We ran DFT (r2SCAN) on CsCl-type ScCd and found that its density is 5.98 g/cm³, its cohesive energy is 2.87 eV/atom and its states at Fermi level is 0.81 per eV per atom. We ran DFT (r2SCAN) on rhombohedral MgIn₂Se₄ (R3̄m) and found that its formation energy is -0.93 eV/atom. When EuTiO3Cl (C2/m) is calculated with DFT (r2SCAN), the formation energy is -3.12 eV/atom. We ran r²SCAN+U+rVV10 on tetragonal Cs₂MoBr₂Cl₄ (I4/mmm) and found that its calculated least direct gap is 1.18 eV. When Nb6C3Te5 (Cm) is calculated with DFT-PBE, the density is 6.63 g/cm³, the cohesive energy is 6.03 eV/atom and the states at Fermi level is 0.57 per eV per atom. When triclinic LiMn₅O₆ (P1̄) is calculated with r²SCAN+U, the volume is 10.3 Å³/atom. We ran DFT (r2SCAN) on trigonal RbTlMo₂O₈ (P3̄) and found that its volume is 18.7 Å³/atom. We ran DFT (r2SCAN) on rhombohedral Y₂Co₃Zn₁₄ (R3̄m) and found that its magnetic moment is 0.00 μB/atom.